Within DFT-PBEsol, orthorhombic CdZr3N (Pmmm, orthorhombic) is found to have a longitudinal wave velocity of the polycrystalline aggregate of 5.027 km s⁻¹, a polycrystalline shear wave velocity of 2.570 km s⁻¹ and a θD from elastic constants of 326.7 K.
orthorhombic TiMoZnAl (Pmmm, orthorhombic) was studied in DFT-HSE06 (remark: doubtful: it includes the strain energy of another functional's geometry), where its ΔEf equals -0.3 eV atom⁻¹.
Within DFT-r2SCAN, tetragonal LiTi2As3 (P-4m2, tetragonal) is found to have a calculated band gap of 0.0 eV.
Within DFT-PBEsol, cubic K3BiTe4 (I-43m, cubic) is found to have a Voigt–Reuss–Hill shear modulus of 4.56 GPa, a Young's modulus E in the Hill approximation of 12.23 GPa, a C11 of 21.90 GPa, a C12 of 8.33 GPa, a C44 of 3.47 GPa and a polycrystalline Poisson's ratio ν (Hill average) of 0.341.
ZrPt3Si2 (P6/mmm) was studied in DFT-HSE06 (remark: without LO-TO splitting), where its highest Γ-point phonon frequency equals 426 cm^-1.
rhombohedral Zr3Te5Se (R3, rhombohedral) (in the Pt3Te5Se lattice) was studied in BEEF-vdW, where its density of states N(E) averaged over approximately EF ± 0.2 eV equals 0.372 states/eV per atom.
trigonal Si2CGe (P3m1, trigonal) ((0001) in-plane biaxial strain of +1.6%) was studied in DFT-r2SCAN (remark: doubtful), where its electrical resistivity at 300 K equals 103 μΩ-cm.
Within DFT-HSE06, hexagonal Fe3MgSn2 (P6/mmm, hexagonal) is found to have a density of states N(E) averaged over approximately EF ± 0.2 eV of 0.438 states/eV per atom, a spin polarization around the Fermi energy of -41.28 % and a maximum site-projected spin moment of 2.915 μ_B.